{"compound": "PtPdTe4", "space_group": "P21/c", "system": "(001) surface plane, 9.8 Å film", "method": "GGA-PBEsol", "E_surf [J m⁻²]": 0.46}
{"compound": "TiGe2O6", "space_group": "C2", "system": "(001) surface plane, 11.7 Å film", "method": "optB88-vdW", "remark": "doubtful: it includes the strain energy of another functional's geometry", "E_surf [J m⁻²]": 0.81}
{"compound": "Cd2HgS2Te", "space_group": "P3m1", "system": "(11-20) surface plane, 4.3 Å film", "method": "SCAN", "remark": "doubtful: it includes the strain energy of another functional's geometry", "E_surf [J m⁻²]": 0.22}
{"compound": "TiTaSi4", "space_group": "F222", "system": "(110) surface, 8.3 Å film", "method": "WC", "remark": "doubtful: it includes the strain energy of another functional's geometry", "E_surf [J m⁻²]": 2.73}
{"compound": "Si5CGe4", "space_group": "R3m", "system": "(11-20) surface plane, 3.8 Å film", "method": "MACE-MPA-0 (machine-learned potential)", "E_surf [J m⁻²]": 0.67}
{"compound": "Zr2OsCu", "space_group": "P4/mmm", "system": "(110) surface plane, 9.2 Å film", "method": "WC", "remark": "doubtful: it includes the strain energy of another functional's geometry", "E_surf [J m⁻²]": 1.83}
{"compound": "CoNiGeSi", "space_group": "P21", "system": "(100) surface, 4.6 Å film", "method": "SevenNet-l3i5 (machine-learned potential)", "E_surf [J m⁻²]": 0.77}
{"compound": "TaGeSi", "space_group": "P3212", "system": "(0001) surface plane, 11.1 Å film", "method": "GGA-PBE", "remark": "doubtful: it includes the strain energy of another functional's geometry", "E_surf [J m⁻²]": 2.01}
{"compound": "NiAs-type molybdenum mononitride", "space_group": "P63/mmc", "system": "(10-10) surface plane, 10.0 Å film", "method": "PET-MAD-S 1.6 (machine-learned potential)", "E_surf [J m⁻²]": 1.58}
{"compound": "rock salt calcium monoselenide", "space_group": "Fm-3m", "system": "(110) surface plane, 6.3 Å film", "method": "SevenNet-l3i5+D3(BJ) (machine-learned potential)", "E_surf [J m⁻²]": 1.07}
{"compound": "NaMo3Se3", "space_group": "P63/m", "system": "(0001) surface plane, 8.9 Å film", "method": "GGA-PBE", "remark": "doubtful: it includes the strain energy of another functional's geometry", "E_surf [J m⁻²]": 0.95}
{"compound": "LuScNi2Sb2", "space_group": "R3m", "system": "(11-20) surface plane, 8.6 Å film", "method": "GGA-PBEsol", "E_surf [J m⁻²]": 1.55}
{"compound": "hcp Ag", "space_group": "P63/mmc", "system": "(0001) surface, 7.1 Å film", "method": "PET-MAD-S 1.6 (machine-learned potential)", "E_surf [J m⁻²]": 0.91, "experimental value": "Ag (Fm-3m): mean surface energy = 1.13 J/m² (solid-vapor interface)"}
{"compound": "InBP2", "space_group": "R3m", "system": "(11-20) surface, 3.6 Å film", "method": "GGA-PBE", "E_surf [J m⁻²]": 0.09}
{"compound": "AuCuIn4", "space_group": "I422", "system": "(100) surface plane, 6.8 Å film", "method": "GGA-PBEsol", "E_surf [J m⁻²]": 0.67}
{"compound": "scandium sesquioxide", "space_group": "C2/m", "system": "(100) surface plane, 5.6 Å film", "method": "r2SCAN meta-GGA", "E_surf [J m⁻²]": 1.04}
{"compound": "ordered W0.5Mo0.5", "space_group": "Imma", "system": "(010) surface plane, 6.7 Å film", "method": "GGA-PBEsol", "E_surf [J m⁻²]": 3.44}
{"compound": "lead monotelluride", "space_group": "Fm-3m", "system": "(110) surface plane, 18.1 Å film", "method": "PET-OMat-S (machine-learned potential)", "E_surf [J m⁻²]": 0.22}
{"compound": "TaWMo", "space_group": "Fmm2", "system": "(100) surface, 7.9 Å film", "method": "DFT-LDA", "E_surf [J m⁻²]": 3.90}
{"compound": "AuAg", "space_group": "R-3m", "system": "(10-10) surface plane, 6.8 Å film", "method": "GGA-PBEsol", "remark": "doubtful: it includes the strain energy of another functional's geometry", "E_surf [J m⁻²]": 1.14}
{"compound": "CoAl6", "space_group": "Immm", "system": "(110) surface plane, 11.3 Å film", "method": "r2SCAN meta-GGA", "remark": "doubtful: it includes the strain energy of another functional's geometry", "E_surf [J m⁻²]": 1.08}
{"compound": "ordered Zr0.5Ti0.5O2", "space_group": "P2/c", "system": "(001) surface plane, 7.6 Å film", "method": "SevenNet-0 (machine-learned potential)", "E_surf [J m⁻²]": 0.94}
{"compound": "RuRhAl2", "space_group": "P4/mmm", "system": "(110) surface plane, 6.3 Å film", "method": "PW91", "remark": "doubtful: it includes the strain energy of another functional's geometry", "E_surf [J m⁻²]": 2.11}
{"compound": "Sm2O2Te", "space_group": "I4/mmm", "system": "(101) surface plane, 7.5 Å film", "method": "PET-OMat-S (machine-learned potential)", "E_surf [J m⁻²]": 0.82}